ZnBiS2Cl [C2/m] by hybrid DFT (HSE06) (remark: doubtful) -> average electron effective mass 0.40 m₀
Sr2ZnAsBi [Cmc21] by r2SCAN+D3(BJ) (remark: doubtful: it includes the strain energy of another functional's geometry) -> E_f -1.00 eV per atom